CsTlPb [Cm, no. 8] | r2SCAN meta-GGA | R at λ = 450 nm: 43 % | R at λ = 550 nm: 46 % | R at λ = 633 nm: 45 % | R at λ = 650 nm: 44 %
CaAuAl3 [I4mm] | r2SCAN meta-GGA | average QTAIM charge of Ca: 1.41 e | average QTAIM charge of Au: -2.91 e | average QTAIM charge of Al: 0.50 e
FrPuF₆ [R3̄, no. 148] | r2SCAN meta-GGA | energy offset ΔE to the next same-spin valence band: 0.00 eV | E_VBM − E_VBM(opposite spin): 1.34 eV
NbNi₆Al [P6̄m2, no. 187] | r2SCAN meta-GGA | volume-normalized absorption cross section of a small nanosphere in water (400–700 nm): 10 μm²/μm³ | volume-normalized absorption cross section of a small nanosphere in water (700–1350 nm): 3.0 μm²/μm³
Y3CoGa5 [P-62m] | r2SCAN meta-GGA | net magnetic moment μ: 0.00 μ_B/atom
Dy(IO₃)₃ [P2₁/c, no. 14] | r2SCAN meta-GGA | NN I–O separation: 1.79 Å | NN Dy–O separation: 2.24 Å
monoclinic Cu2SiS3 [Cc] | r²SCAN shifted to the HSE06 gap | RI (long-wavelength limit): 2.71 | high-frequency dielectric constant: 7.33 | RI at 589 nm: 3.04 | long-wavelength birefringence: 0.100 | birefringence at a wavelength of 589 nm: 0.172 | direct optical absorption onset E_onset at 1 μm⁻¹: 1.86 eV
CaInGa₃ [Pmn2₁, no. 31] | r2SCAN meta-GGA | plasma frequency: 3.73 eV | RMS Fermi velocity: 8.01 ×10⁵ m/s | λ × ρ0: 29.8 ×10⁻¹⁶ Ω m² | lowest free-carrier plasma energy: 3.27 eV | maximum plasma frequency: 4.41 eV | electrical resistivity times electron mean free path (ρ·λ) for transport along the best axis: 23.0 ×10⁻¹⁶ Ω m²
Co₃FeO₈ [Cc, no. 9] | HSE06 hybrid DFT | theoretical energy gap: 1.02 eV
VSbSe₃ [Pnma, no. 62] | r²SCAN+rVV10 | G: 22.7 GPa | E-modulus: 56.2 GPa | negative ratio of transverse to axial strain: 0.24 | calculated density: 5.72 g cm⁻³ | modulus of hydrostatic compression: 32.8 GPa | universal elastic anisotropy index: 1.3
Ra₄Au₃ [C2/m, no. 12] | r2SCAN meta-GGA | Bader volume averaged over Ra sites: 45.2 Å^3 | Bader volume averaged over Au sites: 46.6 Å^3
La₅Ni₂Sb [I4/mcm, no. 140] | r2SCAN meta-GGA | net spin moment μS from a spin-orbit calculation: 0.63 μB per formula unit